DFT results

O8TiZn6 [Fm-3m]
functional: optPBE-vdW
cell volume per atom: 10.9 Å³/atom

double perovskite La2LiO6Ta
functional: GGA-PBEsol
cell volume per atom: 12.7 Å³/atom

CoGa2Se4 [I-42m], -0.75% biaxial strain in the (001) plane
functional: HSE06
cell volume per atom: 24.0 Å³/atom

Co8Pd [I4/mmm]
functional: r²SCAN
cell volume per atom: 11.3 Å³/atom

AuCuGa [P3m1]
functional: HSEsol
cell volume per atom: 14.7 Å³/atom

AgAl2Zr [P4/mmm]
functional: optB88-vdW
cell volume per atom: 18.1 Å³/atom

AgFPbTe [P4/nmm], pressure: 1.5 GPa
functional: r²SCAN
cell volume per atom: 22.1 Å³/atom

AlBN2 [P-4m2], pressure: 7.5 GPa
functional: GGA-PBEsol
cell volume per atom: 7.9 Å³/atom

Al3Mo2 [P4/m]
functional: HSE06
cell volume per atom: 15.0 Å³/atom

As4BGa2In [Pm]
functional: GGA-PBEsol
cell volume per atom: 21.5 Å³/atom

MgScNO [P4/mmm]
functional: r²SCAN
cell volume per atom: 10.6 Å³/atom

Cu2HgSe2Te2Zr [Fmm2]
functional: GGA-PBEsol
cell volume per atom: 26.4 Å³/atom